Calculated properties

HgAg2SiOTe2Se in Cm, No. 8 by HSE06 -> mean separation ⟨d⟩ between tellurium and its 4 closest neighbors 2.727 Å, mean separation ⟨d⟩ between selenium and its 4 closest neighbors 2.598 Å
MnNi2 in I41/amd, (001) surface, 16.2 Å film by HSE06 (remark: doubtful: it includes the strain energy of another functional's geometry) -> γ_surf 1.33 J/m^2
Al2NbSr3O9 in P-3m1, No. 164 by MACE-MPA-0 (machine-learned potential) -> K_0 156 GPa
HfZr2CN2 in I4/mmm by r²SCAN -> volume per atom 12.2 Å³/atom
AlCoRuHf in F-43m, No. 216 by PBEsol -> longitudinal acoustic velocity (polycrystalline average) 5.683 km/s, aggregate shear-wave velocity V_S 3.168 km/s, elastic-constant Debye temperature T_D 434.7 K
Pt8V in I4/mmm, No. 139, (110) slab, 11.7 Å film by WC -> calculated bandgap 0.00 eV
Cu2AgSbS4 in I-42m, No. 121 by HSE06 -> calculated maximum gap around the Fermi energy 0.770 eV, calculated energy separation between the highest filled and lowest empty states 0.717 eV
AuLiH2 in R-3m, No. 166 by r²SCAN -> heat of formation -0.28 eV/atom
CaSr4S5 in I4/mmm, No. 139, (100) slab, 4.2 Å film by r²SCAN -> E_vac − E_CBM 1.63 eV
Co2La2GeSi in P4mm, No. 99 by PBEsol -> N(E) within ~0.4 eV of E_F 0.725 states/eV per atom, spin polarization around the Fermi energy 13.25 %, largest single-site spin moment (m_max) 0.409 μB
Ni5Pd7Co2 in P3m1, No. 156 by WC -> N(E) within ~0.4 eV of E_F 1.424 states/eV per atom, spin polarization around the Fermi energy -62.53 %, largest single-site spin moment (m_max) 1.989 μB
Cu8Au3 in C2/m, No. 12, neutral vacancy on the Cu sublattice (site 3 of 4), 33-atom cell by PBEsol -> N(E) within ~0.4 eV of E_F 0.311 states/eV per atom
Y6PdIn2 in P-62m, neutral B interstitial, 27-atom cell, from the pure elements by MS-B86bl (remark: doubtful: it includes the strain energy of another functional's geometry) -> ΔE_f 0.09 eV
CuAuAgZn4 in P2/m by PBEsol -> calculated bandgap 0.00 eV
ReFeP in Pnma, (010) surface, 7.5 Å film by LDA -> N(E) within ~0.2 eV of E_F 0.916 states/eV per atom, spin polarization around the Fermi energy -18.19 %, largest single-site spin moment (m_max) 1.529 μB
Zn4Hg2InCd5S12 in P3m1, No. 156, far pair by PBEsol (remark: doubtful: the reference from which the result counts may be unsound) -> pair binding energy (negative = bound) 0.035 eV
AlHg2AgS4 in I-42m, No. 121 by HSE06 -> calculated bandgap 1.58 eV
VSc2O5 in I-4, No. 82, vanadium-site Nb (4-fold site), 1 in 5 by r²SCAN -> calculated maximum gap around the Fermi energy 1.835 eV, calculated energy separation between the highest filled and lowest empty states 0.154 eV
Y2GeO5 in C2/c, No. 15, Ge-site Cu, 1 in 4 by r2SCAN+rVV10 -> substitution energy E_sub 6.26 eV
Ga2In3P5 in Cm, No. 8, In-site Al (site 1 of 3), 1 in 9 by r²SCAN -> lattice constant a 13.33 Å, lattice parameter b 4.016 Å, c lattice constant 9.871 Å, doped-site bond distance d_avg, averaged over the 4 nearest neighbours 2.380 Å, change in average atomic volume -1.441 %
Al4PdIr2La in R-3m, No. 166, (10-10) slab, 6.1 Å film by PBEsol -> γ_surf 1.73 J/m^2
AlPt2MgCa, (100)-oriented film, about 10 Å thick, with Zn for the outermost Al by PBEsol -> workfunction 3.70 eV
aphthitalite (NaK3S2O8), neutral H interstitial, 28-atom cell by HSE06@PBE -> total spin moment m_s of the cell 1 μB, largest single-site spin moment (m_max) 0.236 μB
Al4Au3MgSr2 in C222, No. 21, Al-site Si (site 1 of 3), 1 in 12 by WC -> N(E) within ~0.4 eV of E_F 0.468 states/eV per atom